When Hf2PtSi2 in C2/m (on the lattice of Hf2NiSi2) is calculated with GGA-PBEsol, the electronic DOS in a window of about ±0.2 eV centered on the Fermi energy is 0.461 states/eV per atom, the Voigt–Reuss–Hill shear modulus is 75.80 GPa, the Young's modulus (Voigt–Reuss–Hill average) is 204.9 GPa, the ν_H is 0.352, the longitudinal acoustic velocity (polycrystalline average) is 5.003 km/s and the polycrystalline transverse sound velocity is 2.393 km/s.
When Co₂NiCuAl₄ in Amm2 is calculated with r²SCAN, the electronic DOS in a window of about ±0.2 eV centered on the Fermi energy is 0.459 states/eV per atom, the Voigt–Reuss–Hill shear modulus is 89.79 GPa, the Young's modulus (Voigt–Reuss–Hill average) is 230.2 GPa, the ν_H is 0.282, the longitudinal acoustic velocity (polycrystalline average) is 6.942 km/s and the polycrystalline transverse sound velocity is 3.826 km/s.
When Nb₆MgPd₃ in Amm2 is calculated with r2SCAN+SOC, the electronic DOS in a window of about ±0.2 eV centered on the Fermi energy is 0.736 states/eV per atom.
We ran r²SCAN on AlCu₅ in P2/m (keeping the NiCu₅ lattice) and found that its electronic DOS in a window of about ±0.2 eV centered on the Fermi energy is 0.282 states/eV per atom.